Computed values

At the N12 level, the (10-10) surface of Cd6Se5Te (space group P31m) (6.5 Å film) shows a calculated min. direct gap of 1.769 eV.
At the LDA level, the BiBa2(1 0 0) surface (space group I4/mmm) (5.2 Å film) shows an E_vac − E_VBM of 0.2 eV.
At the PBEsol level, an As dopant on a P site (As_P) in Pd5MgSrP2 (space group P4/mmm) (1 in 8) shows an electronic density of states near the Fermi level (within about 0.4 eV) of 0.348 states/eV per atom.
At the HSE06 level, a neutral La vacancy defect (v_La) in NbHfLaN3 (space group P2_1/m) (24-atom cell, from the pure elements) (remark: doubtful: it includes the strain energy of another functional's geometry) shows an E_form of 4.2 eV.
At the HSE06 level, Co2Sr6C6P5N (space group Pm) shows a reciprocal of the direction-averaged inverse hole effective mass of 0.881 m0 and a mixing energy relative to Sr3CoC3N3 and Sr3CoC3P3 in the P63/m structure of 5.999 meV per atom.
At the rev-vdW-DF2 level, a Si dopant on a P site (Si_P) in ordered InP0.5Sb0.5 (space group P3m1) (1 in 9) shows an electronic density of states near the Fermi level (within about 0.4 eV) of 0.141 states/eV per atom.
At the r2SCAN level, a neutral Ga vacancy defect (v_Ga) (site 2 of 3) in Al2Ga3InAs6 (space group Pm) (48-atom cell, from the pure elements) (remark: doubtful) shows an E_form of 3.9 eV.
According to r2SCAN, Ta2RuNiSi2 (space group R3m) (remark: doubtful) has an average electron effective mass of 0.25 m0.
At the r2SCAN level, BiSrF5 (space group C2/c) shows a reciprocal of the direction-averaged inverse hole effective mass of 2.251 m0.
At the PBEsol level, Al3PAsSb (space group C2221) shows a K_0 of 69 GPa.
According to BLYP, a neutral P vacancy defect (v_P) in PdLaGeP (space group P4/nmm) (32-atom cell) has an electronic density of states near the Fermi level (within about 0.4 eV) of 0.520 states/eV per atom.
According to OFR2, ordered Ba0.5Sr0.5PtAl6 (space group I4/mmm) (remark: doubtful: it includes the strain energy of another functional's geometry) has an enthalpy of formation of -0.5 eV/atom.
At the r2SCAN level, a neutral Cu-on-Hf antisite defect (Cu_Hf) in CuFeHf2 (space group Fm-3m) (32-atom cell, from the pure elements) shows an E_form of 1.4 eV.
At the r2SCAN-L level, a neutral I vacancy defect (v_I) in NbCs2Cl4I2 (space group I4/mmm) (36-atom cell, from the pure elements) (remark: doubtful: it includes the strain energy of another functional's geometry) shows an E_form of 2.2 eV.
At the PET-OMat-S (machine-learned potential) level, an Al dopant on a Ge site (Al_Ge) (site 2 of 3) in InPd3Sr2Ge4 (space group C222) (1 in 12) shows a substitution energy E_sub of -0.3 eV.
At the r2SCAN level, durangite (AlNaAsO4F) shows a length of lattice vector a of 6.568 Å, a lattice constant b of 8.505 Å and a c of 7.001 Å.